crystal; symmetry; functional; coherence length without defects [nm]; product of λ and the phonons' mean square energy in r2SCAN, with any correction for spin-orbit coupling [meV²]; logarithmic mean energy of the phonons that couple in r2SCAN, with any correction for spin-orbit coupling [meV]
monoclinic intermetallic Zr8Re; C2/m, #12; Eliashberg theory (on r2SCAN's linear response, with PBEsol's spin-orbit correction); 56; 161; 13.1